Computed values

1. neutral Si atom interacting with a neutral Ir atom in vacuum, lowest electronic state found, relative to the separate atoms: scalar-relativistic ωB97M-V (remark: not checked against measurements) interatomic potential energy U(r) at r = 0.6 Å 845.9 eV, interatomic potential energy U(r) at r = 0.7 Å 499.0 eV, interatomic potential energy U(r) at r = 0.8 Å 305.5 eV
2. an isolated pair of neutral Ti and Hf atoms, lowest electronic state found, relative to the separate atoms: scalar-relativistic r2SCAN (remark: not checked against measurements; r2SCAN's free Ti atom has a configuration that isn't the lowest in CCSD(T); lacks spin-orbit coupling, which matters here) interatomic potential energy U(r) at r = 1 Å 127.7 eV, interatomic potential energy U(r) at r = 1.1 Å 78.89 eV, interatomic potential energy U(r) at r = 1.2 Å 48.84 eV, interatomic potential energy U(r) at r = 1.3 Å 29.35 eV, interatomic potential energy U(r) at r = 1.4 Å 16.95 eV, interatomic potential energy U(r) at r = 1.5 Å 9.189 eV
3. neutral Ne atom interacting with a neutral Y atom in vacuum, lowest electronic state found, relative to the separate atoms: scalar-relativistic LDA (remark: not checked against measurements) interatomic potential energy U(r) at r = 1.1 Å 44.02 eV, interatomic potential energy U(r) at r = 1.2 Å 29.42 eV, interatomic potential energy U(r) at r = 1.3 Å 19.46 eV, interatomic potential energy U(r) at r = 1.4 Å 12.69 eV, interatomic potential energy U(r) at r = 1.5 Å 8.163 eV, interatomic potential energy U(r) at r = 1.6 Å 5.191 eV
4. an isolated pair of neutral Li and Sc atoms, lowest electronic state found, relative to the separate atoms: scalar-relativistic CCSD(T) (remark: not checked against measurements) interatomic potential energy U(r) at r = 0.7 Å 76.37 eV, interatomic potential energy U(r) at r = 0.8 Å 50.68 eV, interatomic potential energy U(r) at r = 0.9 Å 33.29 eV, interatomic potential energy U(r) at r = 1 Å 21.75 eV, interatomic potential energy U(r) at r = 1.1 Å 14.30 eV, interatomic potential energy U(r) at r = 1.2 Å 9.582 eV
5. neutral Ne atom interacting with a neutral Na atom in vacuum, lowest electronic state found, relative to the separate atoms: scalar-relativistic LDA (remark: not checked against measurements) interatomic potential energy U(r) at r = 2.4 Å 0.046 eV, interatomic potential energy U(r) at r = 2.6 Å 0.016 eV, interatomic potential energy U(r) at r = 2.8 Å -0.001 eV
6. neutral H atom interacting with a neutral Te atom in vacuum, lowest electronic state found, relative to the separate atoms: scalar-relativistic MP2 (remark: not checked against measurements) interatomic potential energy U(r) at r = 1.2 Å 0.801 eV, interatomic potential energy U(r) at r = 1.3 Å -1.007 eV, interatomic potential energy U(r) at r = 1.4 Å -2.049 eV
7. neutral Rh atom interacting with a neutral Bi atom in vacuum, lowest electronic state found, relative to the separate atoms: scalar-relativistic Hartree-Fock (remark: not checked against measurements; lacks spin-orbit coupling, which matters here) interatomic potential energy U(r) at r = 1.2 Å 140.9 eV, interatomic potential energy U(r) at r = 1.3 Å 93.34 eV, interatomic potential energy U(r) at r = 1.4 Å 61.77 eV, interatomic potential energy U(r) at r = 1.5 Å 41.11 eV, interatomic potential energy U(r) at r = 1.6 Å 27.24 eV, interatomic potential energy U(r) at r = 1.8 Å 11.67 eV
8. an isolated pair of neutral Al and Mo atoms, lowest electronic state found, relative to the separate atoms: scalar-relativistic PBE0 (remark: not checked against measurements) interatomic potential energy U(r) at r = 1.1 Å 66.47 eV, interatomic potential energy U(r) at r = 1.2 Å 43.16 eV, interatomic potential energy U(r) at r = 1.3 Å 27.88 eV, interatomic potential energy U(r) at r = 1.4 Å 18.01 eV, interatomic potential energy U(r) at r = 1.5 Å 11.56 eV, interatomic potential energy U(r) at r = 1.6 Å 7.325 eV
9. an isolated pair of neutral Mn and Bi atoms, lowest electronic state found, relative to the separate atoms: scalar-relativistic ωB97M-V (remark: not checked against measurements; lacks spin-orbit coupling, which matters here) interatomic potential energy U(r) at r = 1.6 Å 17.26 eV, interatomic potential energy U(r) at r = 1.8 Å 7.170 eV, interatomic potential energy U(r) at r = 2 Å 2.540 eV, interatomic potential energy U(r) at r = 2.2 Å 0.525 eV, interatomic potential energy U(r) at r = 2.4 Å -0.217 eV
10. neutral Pd atom interacting with a neutral Te atom in vacuum, lowest electronic state found, relative to the separate atoms: scalar-relativistic LDA (remark: not checked against measurements) interatomic potential energy U(r) at r = 0.35 Å 8979.0 eV, interatomic potential energy U(r) at r = 0.4 Å 6206.8 eV, interatomic potential energy U(r) at r = 0.45 Å 4492.4 eV, interatomic potential energy U(r) at r = 0.5 Å 3342.5 eV, interatomic potential energy U(r) at r = 0.6 Å 1897.5 eV, interatomic potential energy U(r) at r = 0.7 Å 1090.3 eV
11. neutral Ir atom interacting with a neutral Pb atom in vacuum, lowest electronic state found, relative to the separate atoms: scalar-relativistic LDA (remark: not checked against measurements; lacks spin-orbit coupling, which matters here) interatomic potential energy U(r) at r = 1.2 Å 150.6 eV, interatomic potential energy U(r) at r = 1.3 Å 96.51 eV, interatomic potential energy U(r) at r = 1.4 Å 61.32 eV, interatomic potential energy U(r) at r = 1.5 Å 37.71 eV, interatomic potential energy U(r) at r = 1.6 Å 22.29 eV, interatomic potential energy U(r) at r = 1.8 Å 5.710 eV
12. neutral As atom interacting with a neutral Kr atom in vacuum, lowest electronic state found, relative to the separate atoms: scalar-relativistic PBE0 (remark: not checked against measurements) interatomic potential energy U(r) at r = 0.3 Å 7699.5 eV, interatomic potential energy U(r) at r = 0.35 Å 5166.4 eV, interatomic potential energy U(r) at r = 0.4 Å 3614.7 eV, interatomic potential energy U(r) at r = 0.45 Å 2576.3 eV, interatomic potential energy U(r) at r = 0.5 Å 1889.6 eV, interatomic potential energy U(r) at r = 0.6 Å 1078.0 eV
13. neutral As atom interacting with a neutral Re atom in vacuum, lowest electronic state found, relative to the separate atoms: scalar-relativistic Hartree-Fock (remark: not checked against measurements; lacks spin-orbit coupling, which matters here) interatomic potential energy U(r) at r = 1.6 Å 14.40 eV, interatomic potential energy U(r) at r = 1.8 Å 5.581 eV, interatomic potential energy U(r) at r = 2 Å 1.832 eV, interatomic potential energy U(r) at r = 2.2 Å 0.413 eV
14. neutral Ar atom interacting with a neutral Te atom in vacuum, lowest electronic state found, relative to the separate atoms: scalar-relativistic Hartree-Fock (remark: not checked against measurements) interatomic potential energy U(r) at r = 1.2 Å 83.99 eV, interatomic potential energy U(r) at r = 1.3 Å 57.93 eV, interatomic potential energy U(r) at r = 1.4 Å 39.79 eV, interatomic potential energy U(r) at r = 1.5 Å 27.36 eV, interatomic potential energy U(r) at r = 1.6 Å 18.93 eV, interatomic potential energy U(r) at r = 1.8 Å 9.429 eV
15. neutral K atom interacting with a neutral Nb atom in vacuum, lowest electronic state found, relative to the separate atoms: scalar-relativistic MP2 (remark: not checked against measurements) interatomic potential energy U(r) at r = 1.4 Å 26.03 eV, interatomic potential energy U(r) at r = 1.5 Å 17.53 eV, interatomic potential energy U(r) at r = 1.6 Å 11.78 eV, interatomic potential energy U(r) at r = 1.8 Å 5.331 eV
16. neutral Br atom interacting with a neutral Rh atom in vacuum, lowest electronic state found, relative to the separate atoms: scalar-relativistic PBE0 (remark: not checked against measurements; the basis may hold a barely bound electron too tightly) interatomic potential energy U(r) at r = 0.35 Å 6472.6 eV, interatomic potential energy U(r) at r = 0.4 Å 4563.7 eV